First-principles data

crystal  symmetry  functional  result
F6 Ga1 Nb1  P312, trigonal  r2SCAN  enthalpy of formation -2.94 eV per atom
Cl6 Hf1 Pb1  P3̄1c, trigonal  r2SCAN+rVV10  Hf–Cl nearest-neighbor distance 2.46 Å; Pb–Cl nearest-neighbor distance 2.87 Å
Ge3 Pt4 Sr2 Ti1  P4̄m2, tetragonal  r2SCAN  enthalpy of formation -0.87 eV per atom
I2 Rb1 Tl1  P4/mmm, tetragonal  r2SCAN+rVV10  average partial charge on rubidium by Bader partitioning 0.81 e; average partial charge on thallium by Bader partitioning 0.61 e; average partial charge on iodine by Bader partitioning -0.71 e
Rb1 Se3 Sn1 Tl1  C2/m, monoclinic  r2SCAN+rVV10  mean Rb Bader volume 28.7 Å3; mean Tl Bader volume 35.2 Å3; mean Sn Bader volume 20.9 Å3; mean Se Bader volume 39.5 Å3
Ca1 F6 Sn1 V1  P3̄1c, trigonal  r2SCAN+U  E_hull 126 meV per atom; ρ_calc 3.85 g/cm³; energy of formation including the spin-orbit interaction -3.114 eV per atom
C₅H₁₁F₃N₂  P1̄, triclinic  HSE06  theoretical direct band gap 5.89 eV; bandgap calculated with spin–orbit coupling (SOC) 5.89 eV
Ca1 Ni1 O6 Sr1 W1  Pc, monoclinic  r2SCAN+U  mean Sr Bader volume 15.1 Å3; mean Ca Bader volume 11.8 Å3; mean Ni Bader volume 8.7 Å3; mean W Bader volume 8.4 Å3; mean O Bader volume 12.6 Å3